{"formula": "tetragonal (P42/nmc) HfO2", "case": "clamped to the polar phase's (101) plane at 0% biaxial strain, in its own lowest orientation", "xc": "GGA-PBEsol", "remark": "not checked against measurements", "smallest of the three pseudocubic lattice parameters [Å]": 5.018, "length of the middle pseudocubic axis [Å]": 5.053, "long-axis lattice parameter of the pseudocubic cell [Å]": 5.176}